Crystal, Case, Theory, Remark, Harmonic wavenumber [cm-1]
amorphous SiO2 with 4.1 OH per nm², "gain peak (mostly the antisymmetric Si-O stretch of O bonded to two Si) in the infrared difference spectrum (after less before, reacting groups only, field normal to the surface, 20 cm-1 line width) of the step O-H* + SiMe2(NMe2)2 → O-SiMe(NMe2)2* + CH4, 1.5 nm² cell", r2SCAN+rVV10, "such values missed their lab check in r2SCAN+rVV10; one small patch, and a learned potential made the glass; the product may have lower forms", 1154